First-principles data

| Crystal | Space group | System | Functional | Result |
|---|---|---|---|---|
| Li4Ba2AlP | Pmm2 | - | time-dependent LDA | main EELS peak energy (TDDFT) 10.3 eV |
| LiBiTe2 | R-3m | temperature: 300, doping: 20 | scattering in proportion to the density of states in r²SCAN with spin-orbit coupling | thermopower at 300 K for electron doping of 10²⁰ cm⁻³ in the DOS scattering model -11 μV/K; S (p = 10²⁰ cm⁻³, T = 300 K, τ⁻¹ ∝ DOS) 93 μV/K |